First-principles data

[r²SCAN+rVV10] MFM capacitor at V = 0 (film: Pca21 Hf0.5Zr0.5O2 (111), both electrodes: Ru (0001)), 6 cation planes thick, ordered alloy, hcp Ru strained to fit the film, abrupt single-domain model, polarization counted from cubic fluorite, with Sc in place of all the outermost cations and 1/2 O removed for each outermost cation at its top interface, polarized away from the top interface, at the interface that the polarization points away from (remark: not checked against measurements; the film reconstructed here): areal density of contacts from the film's O to the electrode's Ru = 11.0 per nm², shortest length of contacts from the film's O to the electrode's Ru = 2.04 Å, mean length of contacts from the film's O to the electrode's Ru = 2.18 Å, areal density of contacts from the film's Sc to the electrode's Ru = 30.9 per nm², shortest length of contacts from the film's Sc to the electrode's Ru = 2.87 Å, mean length of contacts from the film's Sc to the electrode's Ru = 3.34 Å